TiVC$_2$ [P4/mmm] by GFN1-xTB (tight binding) -> excess enthalpy over a mechanical mixture of Fm$\bar{3}$m TiC and Fm$\bar{3}$m VC -130.1 meV/atom
NdNi4In [F-43m, No. 216] by AM05+U -> calculated E$_{gap}$ 0.00 eV